We ran optB88-vdW on Ba2TaRuO6 (barium tantalum ruthenium oxide) (space group P4/mmm) and found that its near-Fermi-level density of states (DOS, window half-width ≈ 0.2 eV) is 0.356 states/eV per atom, its spin polarization near the Fermi level is -20.77 % and its maximum local spin moment is 0.548 μB. We ran DFT (PBEsol) on Fe2RuPd (space group P4/mmm) (remark: not the ground state) and found that its net spin moment is 1.2 μB/atom. We ran PET-MAD-S 1.6 (machine-learned potential) on SrCuF3 (strontium copper fluoride) (space group P2/m) (remark: doubtful: it relaxed to a cell whose proportions differ from the given one's by over 8%) and found that its atomic volume is 19 Å^3/atom. We ran DFT (r2SCAN) on ZrTa2Nb2N5 (zirconium tantalum niobium nitride) (space group R-3m) and found that its near-Fermi-level density of states (DOS, window half-width ≈ 0.2 eV) is 0.405 states/eV per atom. When Ga6PAs2Sb3 (space group Pm) is calculated with DFT (PBEsol), the formation energy per atom is -0.2 eV/atom. When RbCu2FeO3 (space group Pnma) is calculated with DFT (r2SCAN), the net spin moment is 0.7 μB/atom. When C (space group Fd-3m) is calculated with DFT (PBEsol), the calculated density is 3.552 g/cm3, the average nearest-neighbor distance is 1.539 Å, the length of lattice vector a is 3.555 Å and the mean bond length between the C site and its 4 nearest neighbours is 1.539 Å. When it is measured, the density is 3.513 g/cm³ (diamond, theoretical density) and a = 3.57 Å (cubic, 298 K). We ran rev-vdW-DF2 on ZrWSn2S4 (space group P-6m2) (+2.25% biaxial strain in the (0001) plane) and found that its strain along the (0001) plane normal is -1.066 %.